When TlSO2F (P21/m) is calculated with DFT (PBEsol), the theoretical electronic band gap is 3.38 eV.
When a (100) surface slab of ZrAgAl intermetallic (thickness ≈ 11 Å, Pd substituted for the outermost Ag) is calculated with hybrid DFT (HSE06), the work function φ is 3.79 eV.
When tetragonal Zr2FeRuCo8 intermetallic (No. 115) is calculated with DFT (r2SCAN), the density of states within about 0.4 eV of the Fermi energy is 0.965 states/eV per atom, the spin polarisation in the vicinity of the Fermi level is -58.48 %, the largest single-site spin moment (m_max) is 3.137 μ_B and the excess enthalpy over a mechanical mixture of F-43m ZrFeCo4 and F-43m ZrRuCo4 is -2.221 meV per atom.
We ran rev-vdW-DF2 on Os2O2Br3Cl (C2) (remark: doubtful) and found that its density of states within about 0.4 eV of the Fermi energy is 0.280 states/eV per atom.
We ran DFT (PBEsol) on the NiAs-type magnesium telluride (11-20) surface (slab thickness = 12.5 Å) and found that its electron affinity (EA) is 4.37 eV.
When the neutral V_{In} defect (site 1 of 2) in tetragonal In3GaP4 (indium gallium phosphide) (No. 115) (32-atom supercell, referenced to the pure elements) is calculated with hybrid DFT (HSE06) (remark: doubtful: it includes the strain energy of another functional's geometry), the energy of formation is 5.24 eV.
When the monoclinic AsBi3Se3 (010) surface (No. 11) (slab thickness = 8.4 Å) is calculated with HSE12s, the theoretical electronic band gap is 0.91 eV.
When the Sn_{Al} defect in orthorhombic AlAsGaN (No. 31) (substitution level 1/8) is calculated with DFT (r2SCAN), the density of states within about 0.4 eV of the Fermi energy is 0.118 states/eV per atom.